r2SCAN+rVV10 run on a shorted capacitor of polar (Pca21) ZrO2 (001) between Ti-ended TiN(111) electrodes, 6 cation planes thick, rock-salt TiN strained to fit the film, abrupt single-domain model, polarization counted from cubic fluorite (remark: the same calculation in HSE06 missed its lab check; the film is so thin that its interfaces distort its middle) finished: electron SBH at the interface on the tail side of the polarization vector = 0.64 eV, Φn (P pointing toward the interface) = 0.35 eV, hole Schottky barrier height with polarization pointing away from the interface = 3.71 eV, EF − EV at the interface that the polarisation points towards = 4.00 eV
rev-vdW-DF2 run on Ru(cyclo[CH2CHCHCHCHCH])(cymene) adsorbed on Ru(10-11), cymene: p-cymene finished: shortest Ru(adsorbate)–Ru(surface) bond length = 2.44 Å, minimum bond length from adsorbed-species carbon to surface ruthenium = 2.15 Å, minimum bond length from adsorbed-species hydrogen to surface ruthenium = 2.01 Å, maximum C-C bond length within the adsorbate = 1.54 Å, maximum Ru-C bond length within the adsorbate = 2.43 Å, maximum Ru-H bond length within the adsorbate = 1.95 Å